{"compound": "rhombohedral BaSb2B2O7", "space_group": "R32", "method": "GW (G0W0 from r2SCAN)", "calculated direct gap Eg^dir [eV]": 5.10, "renormalisation factor Z at the valence-band maximum": 0.79, "Z factor at the conduction band edge": 0.82, "calculated band gap including spin-orbit coupling [eV]": 4.52, "calculated smallest same-k valence-to-conduction gap with SOC [eV]": 4.98}
{"compound": "InTiVCl6", "space_group": "C2/c", "method": "HSE06", "calculated direct gap Eg^dir [eV]": 2.18}
{"compound": "alpha-MnTe2O5", "method": "HSE06", "calculated direct gap Eg^dir [eV]": 3.22, "calculated band gap including spin-orbit coupling [eV]": 3.15}
{"compound": "monoclinic NH4CaBr3", "space_group": "P21", "method": "HSE06", "calculated direct gap Eg^dir [eV]": 5.66, "calculated band gap including spin-orbit coupling [eV]": 5.52, "calculated smallest same-k valence-to-conduction gap with SOC [eV]": 5.52}
{"compound": "triclinic K2AgCeCl8", "space_group": "P-1", "method": "HSE06", "calculated direct gap Eg^dir [eV]": 1.66}
{"compound": "orthorhombic GdErAg2S4", "space_group": "Cmm2", "method": "HSE06", "remark": "4f levels left out", "calculated direct gap Eg^dir [eV]": 2.23}
{"compound": "monoclinic MgSc2Br6", "space_group": "C2/m", "method": "HSE06", "calculated direct gap Eg^dir [eV]": 0.81}
{"compound": "monoclinic Rb2ZrW3O12", "space_group": "C2", "method": "HSE06", "calculated direct gap Eg^dir [eV]": 4.42, "calculated band gap including spin-orbit coupling [eV]": 4.34, "calculated smallest same-k valence-to-conduction gap with SOC [eV]": 4.39}
{"compound": "orthorhombic PbHoCuSe3", "space_group": "Pnma", "method": "HSE06", "remark": "4f levels left out", "calculated direct gap Eg^dir [eV]": 2.15}
{"compound": "Ba2SiP2", "space_group": "P21/c", "method": "HSE06", "calculated direct gap Eg^dir [eV]": 1.13, "calculated band gap including spin-orbit coupling [eV]": 0.80}
{"compound": "Zn3MnF8", "space_group": "Cm", "method": "HSE06", "calculated direct gap Eg^dir [eV]": 4.53}
{"compound": "monoclinic HfS2I2", "space_group": "C2/m", "method": "HSE06", "calculated direct gap Eg^dir [eV]": 2.43, "calculated band gap including spin-orbit coupling [eV]": 2.18, "calculated smallest same-k valence-to-conduction gap with SOC [eV]": 2.28}